* α-cristobalite SiO2(101) surface with 4.9 single silanol groups/nm², reaction O-TaCl2(OH)2* + H2O → O-TaCl(OH)3* + HCl (co-reactant's ligand exchange; following O-H* + TaCl5 → O-TaCl4* + HCl and then O-TaCl4* + H2O → O-TaCl3(OH)* + HCl and then O-TaCl3(OH)* + H2O → O-TaCl2(OH)2* + HCl; the grafted Ta is bonded to one O and one OH of the surface), lateral cell size 1.63 nm²: transition-state theory on HSE06-D3(BJ)//r²SCAN+rVV10 with a ωB97M-V cluster correction (remark: r2SCAN+rVV10 missed its lab check on barriers; the products lie above the transition state; the saddle may be that of another motion) log10 reaction rate (s⁻¹ per free site, from the gas, 1 Torr, 100 °C) 1.0, log10 reaction rate (s⁻¹ per free site, from the gas, 1 Torr, 200 °C) 1.2, log10 reaction rate (s⁻¹ per free site, from the gas, 1 Torr, 300 °C) 1.4, log10 reaction rate (s⁻¹ per free site, from the gas, 1 Torr, 400 °C) 1.5, log10 of the rate constant (s⁻¹) for reaction from the adsorbed state at 100 °C 2.1, log10 of the rate constant (s⁻¹) for reaction from the adsorbed state at 200 °C 4.4